Simulation summary

* clean (100) surface of MgO, surface Mg atom (bonded to 5 O, and to N of the adsorbate; 0.2 Å above the adsorbate-free surface's top heavy atom; one of 3 alike) beside intact adsorbed ZrCp(NMe2)3, coverage 0.71 × 10¹⁴ cm⁻²: r²SCAN+rVV10 (remark: a bond of the surface opens) shortest Mg-O bond distance 2.09 Å, largest bonded Mg–O distance 2.30 Å, substrate–adsorbate bond distance d(Mg–N) 2.35 Å